Relaxed structures from a DFT study of the gas-phase insertion SiH(CH3)3 + GeH2 → CH3Si(CH3)2GeH3

They can include metastable forms and fragments. Learned potentials proposed many of the starting structures.

The reactants' complex (3 C, 1 Ge, 12 H and 1 Si atoms, singlet), relaxed in ωB97X-D3(BJ):
17
pbc="F F F"
C -1.3 -0.342 1.323
H -2.297 -0.529 0.889
H -1.407 0.445 2.086
H -0.959 -1.261 1.82
Si -0.125 0.185 -0.02
H 1.091 0.869 0.673
C 0.312 -1.169 -1.214
H 0.676 -2.064 -0.693
H -0.585 -1.436 -1.799
H 1.093 -0.838 -1.914
C -0.78 1.679 -0.931
H -1.707 1.416 -1.467
H -0.053 2.045 -1.672
H -1.01 2.503 -0.239
Ge 2.467 0.069 1.502
H 3.004 -0.321 0.058
H 1.58 -1.249 1.598
